CaPbCu4O6 [Pmm2]; MACE-MPA-0 (machine-learned potential); compression modulus 56 GPa
SrAg6As2 [P4/mmm]; PET-MAD-S 1.6 (machine-learned potential); compression modulus 69 GPa
W₂Mn₄GeSi [P4/mmm]; HSE12; compression modulus 289 GPa
Hg2SiTe4 [I-42m]; HSE06; compression modulus 25 GPa
Cd₃ZnS₂Te₂ [Pm]; Stillinger-Weber (force field); compression modulus 57 GPa
ordered GaAs₀.₂Sb₀.₈ [I4̄], lattice fixed to that of In₅AsSb₄; SevenNet-0+D3(BJ) (machine-learned potential); compression modulus 13 GPa
Cs₂SeI₆ [Fm3̄m]; PBEsol; compression modulus 12 GPa
MnPtCoAl [F4̄3m]; PBEsol; compression modulus 204 GPa
Cr3GeP [Cmcm]; SevenNet-0 (machine-learned potential); compression modulus 157 GPa
Hf₄GaGeB₂ [P6̄m2]; PBEsol; compression modulus 124 GPa
MgV₂S₄ [Pnnm]; PET-OMat-S (machine-learned potential); compression modulus 90 GPa
LiTaTe₂ [P6₃/mmc]; PBEsol; compression modulus 57 GPa